Simulation summary

InAl7P3As5 in Cm, #8, neutral V_P center (next to 2 Al and 2 In), 48-atom cell, from the pure elements by DFT-LDA (remark: doubtful: it includes the strain energy of another functional's geometry) -> formation enthalpy 3.29 eV
Eu2SiS4 in P21/m, #11, neutral V_Eu center (site 1 of 2), 28-atom cell, from the pure elements by PET-OMat-S (machine-learned potential) -> formation enthalpy 3.54 eV
Co2PtNiAl4 in R-3m, #166, neutral V_Co center, 32-atom cell, from the pure elements by PET-OMat-S (machine-learned potential) -> formation enthalpy 0.40 eV
Cu4ZnAl3 in Pmma, #51, neutral V_Cu center (site 1 of 2), 32-atom cell, from the pure elements by DFT (PBEsol) -> formation enthalpy 0.61 eV